Within LAK on r2SCAN geometries, an In atom (neighbours O at 2.02, 2.06, 2.15, 2.15 and 2.34 Å; nearest metal Ga at 3.11 Å; 4.47 Å from the defect) at an O vacancy (charge +1; the missing O was bonded to 1 Ga and 3 Zn; nearest metals Ga at 1.8 Å, Zn at 2.5 Å, Zn at 2.5 Å, Zn at 2.7 Å and Zn at 3.7 Å) in a-InGaZnO4 at a low density of 5.24 g/cm³ (remark: not checked against measurements; a learned potential made the glass; the isotropic part lacks core polarization; this form is never the stable one in HSE06) is found to have an isotropic ¹¹⁵In hyperfine coupling of 58.6 MHz, a principal ¹¹⁵In hyperfine value (smallest in size) of 54.8 MHz, a principal ¹¹⁵In hyperfine value (middle in size) of 55.4 MHz and a principal ¹¹⁵In hyperfine value (largest in size) of 65.7 MHz.